When Ag2La2SiZn [P3m1, no. 156] is calculated with DFT-PBEsol, the density of states within about 0.2 eV of the Fermi energy is 0.890 states/eV per atom, the G_VRH is 11.64 GPa, the Hill-averaged Young's modulus is 33.12 GPa, the elastic constant C11 is 131.6 GPa, the elastic constant C12 is 63.57 GPa and the elastic constant C13 is 56.53 GPa.

We ran optB88-vdW on the Co-Pt-Mn compound Co3PtMn4 [Im-3m, no. 229] and found that its density of states within about 0.2 eV of the Fermi energy is 0.708 states/eV per atom, its spin polarization near EF is 80.87 % and its highest spin magnetic moment among all atomic sites is 3.179 Bohr magnetons.

When the scandium palladium sulfide ScPd5S [P4/mmm, no. 123] is calculated with hybrid DFT (HSE06) (remark: doubtful: the average over energy may be far from the value at the Fermi level itself, and can even change the other way), the density of states within about 0.2 eV of the Fermi energy is 0.345 states/eV per atom.

We ran LAK on the Zr-Al compound Zr2Al [P6_3/mmc, no. 194] (lattice parameters set to Ti2Al values) and found that its density of states within about 0.2 eV of the Fermi energy is 0.642 states/eV per atom.

When the Ag-Zr-Au compound AgZr2Au3 [P4/mmm, no. 123] is calculated with hybrid DFT (HSE06), the density of states within about 0.2 eV of the Fermi energy is 0.776 states/eV per atom.

We ran TM on the tantalum nickel silicide TaNiSi [F-43m, no. 216] (-2% (001) biaxial strain) and found that its density of states within about 0.2 eV of the Fermi energy is 0.685 states/eV per atom, its ⟨vF⟩ is 3.999 10⁵ m/s, its ΔE vs. the undeformed cell is 12.28 meV atom⁻¹ and its mean biaxial stress (tension positive) is -6.581 GPa.

We ran DFT-PBEsol on Co2Cu2In2TiZr [P-4m2, no. 115] (-0.8% (110) biaxial strain) and found that its density of states within about 0.2 eV of the Fermi energy is 0.910 states/eV per atom, its ΔE vs. the undeformed cell is 0.985 meV atom⁻¹ and its mean biaxial stress (tension positive) is -1.273 GPa.

When the titanium bismuth telluride TiBiTe2 [P-6m2, no. 187] is calculated with DFT (r2SCAN), the density of states within about 0.2 eV of the Fermi energy is 0.409 states/eV per atom, the ⟨vF⟩ is 5.418 10⁵ m/s, the spin polarization near EF is 34.36 % and the highest spin magnetic moment among all atomic sites is 0.703 Bohr magnetons.

When alpha-Ti (+1.8% [0001]/[11-20] shear strain) is calculated with WC, the density of states within about 0.2 eV of the Fermi energy is 1.178 states/eV per atom and the ⟨vF⟩ is 2.588 10⁵ m/s.

When Ca2PtPd [P4/mmm] is calculated with DFT-PBEsol, the density of states within about 0.2 eV of the Fermi energy is 0.286 states/eV per atom, the ⟨vF⟩ is 6.455 10⁵ m/s, the G_VRH is 27.01 GPa, the Hill-averaged Young's modulus is 72.04 GPa, the elastic constant C11 is 104.3 GPa and the elastic constant C12 is 62.51 GPa.

When the hafnium niobium nitride HfNbN [Cmmm, no. 65] is calculated with HISS, the density of states within about 0.2 eV of the Fermi energy is 0.395 states/eV per atom.

When the Gd-Fe compound GdFe2 [F-43m, no. 216] is calculated with MS-B86bl, the density of states within about 0.2 eV of the Fermi energy is 1.001 states/eV per atom, the spin polarization near EF is -55.41 % and the highest spin magnetic moment among all atomic sites is 7.155 Bohr magnetons.

When TiTaCu [P4/nmm] (at 6 GPa) is calculated with DFT-PBEsol, the density of states within about 0.2 eV of the Fermi energy is 0.875 states/eV per atom.

We ran DFT (r2SCAN) on the Hf-Ir-Cu-In compound HfIrCuIn [F-43m, no. 216] and found that its density of states within about 0.2 eV of the Fermi energy is 0.557 states/eV per atom, its ⟨vF⟩ is 4.739 10⁵ m/s, its polarization-averaged intraband plasma energy is 4.591 eV and its ⟨ρλ⟩ (orientational average) is 11.94 10⁻¹⁶ Ω m².

We ran HSEsol on the magnesium palladium antimonide Mg2Pd3Sb [P-3m1, no. 164] and found that its density of states within about 0.2 eV of the Fermi energy is 0.293 states/eV per atom.

When the Mg-Cu-Zn compound MgCuZn [Pm, no. 6] is calculated with DFT (r2SCAN), the density of states within about 0.2 eV of the Fermi energy is 0.221 states/eV per atom.

When TaNb2Al [P4/mmm] is calculated with DFT-PBEsol, the density of states within about 0.2 eV of the Fermi energy is 0.620 states/eV per atom, the G_VRH is 72.08 GPa, the Hill-averaged Young's modulus is 190.1 GPa, the elastic constant C11 is 255.1 GPa, the elastic constant C12 is 148.5 GPa and the elastic constant C13 is 124.7 GPa.

When the yttrium zirconium nitride Y2ZrN3 [I4/mmm, no. 139] is calculated with SCAN, the density of states within about 0.2 eV of the Fermi energy is 0.180 states/eV per atom.

When the yttrium zirconium nitride YZr2N3 [I4/mmm, no. 139] (+1% (001) biaxial strain) is calculated with AM05, the density of states within about 0.2 eV of the Fermi energy is 0.273 states/eV per atom, the ΔE vs. the undeformed cell is 3.778 meV atom⁻¹ and the mean biaxial stress (tension positive) is 5.125 GPa.

We ran DFT-PBEsol on the Ca-Ag-La compound Ca2Ag3La [P4/mmm, no. 123] and found that its density of states within about 0.2 eV of the Fermi energy is 0.821 states/eV per atom, its polarization-averaged intraband plasma energy is 4.507 eV, its intraband plasma energy for polarisation parallel to the basal plane is 4.761 eV, its Drude plasma energy ħω_p along the c axis is 3.952 eV, its ⟨ρλ⟩ (orientational average) is 12.40 10⁻¹⁶ Ω m² and its ρ0λ within the basal plane is 11.23 10⁻¹⁶ Ω m².

When the Ti-Cd compound Ti2Cd [I4/mmm, no. 139] (lattice parameters set to Ti2Ir values) is calculated with hybrid DFT (HSE06), the density of states within about 0.2 eV of the Fermi energy is 0.437 states/eV per atom and the ⟨vF⟩ is 4.800 10⁵ m/s.

When AlAsGa4Sb4 [R3m, no. 160] is calculated with SOGGA, the density of states within about 0.2 eV of the Fermi energy is 0.034 states/eV per atom.

We ran DFT-PBEsol on SrLaCu2As2 [P-3m1] and found that its density of states within about 0.2 eV of the Fermi energy is 0.348 states/eV per atom, its G_VRH is 50.18 GPa, its Hill-averaged Young's modulus is 124.0 GPa, its elastic constant C11 is 169.6 GPa, its elastic constant C12 is 52.32 GPa and its elastic constant C13 is 41.63 GPa.

When the V-Au compound VAu4 [I4/mmm, no. 139] (+3% (001) biaxial strain) is calculated with optB88-vdW, the density of states within about 0.2 eV of the Fermi energy is 0.674 states/eV per atom.